Si3C in P3m1, P-on-C substitution, x_P = 11.1%
functional: GFN1-xTB (tight binding)
electronic density of states near the Fermi level (within about 0.4 eV): 0.153 states/eV per atom